{"formula": "near-interface oxygen vacancy in the a-Al₂O₃/ZnO(112̄0) stack", "case": "distance into ZnO from interface 2: 0.6 Å, first coordination shell of 1 Al and 3 Zn", "xc": "HSE06 hybrid DFT", "remark": "one site in one model; one charge is only metastable; this method missed its lab check", "transition level above valence band of ZnO (+2/+1) [eV]": 2.73, "transition level below conduction band of ZnO (+2/+1) [eV]": -0.21, "transition level above valence band of amorphous Al2O3 (+2/+1) [eV]": 3.33, "transition level below conduction band of amorphous Al2O3 (+2/+1) [eV]": 2.10}